We ran GGA-PBEsol on tetragonal Ru₂GeHf (P4/mmm, no. 123) and found that its average vF is 2.683 10⁵ m/s, its GH is 76.93 GPa, its Young's modulus (Voigt–Reuss–Hill average) is 207.2 GPa, its elastic tensor component C11 is 348.8 GPa, its elastic tensor component C12 is 180.3 GPa and its elastic tensor component C13 is 141.9 GPa.